First-principles data

compound  case  theory  remark  ε(+1/0) − E_VBM, InP [eV]  trap level (+1/0) below E_C of InP [eV]  thermodynamic charge-state transition energy (+1/0) measured from the valence band top of amorphous Al2O3 [eV]  (+1/0) charge transition level below the CBM of amorphous Al2O3 [eV]
an In vacancy near the interface of Al2O3 on In-terminated InP(001)  1.2 Å into the InP from interface 1, the upper cation-terminated (001) face of InP against Al2O3, at a site bonded to 2 O + 2 P  HSE06  one site in one model; a metastable level; the defect moves or rebonds away from this site; includes a wider rearrangement of the stack; not converged with the cell's size; this method missed its lab check  1.25  0.08  2.97  2.47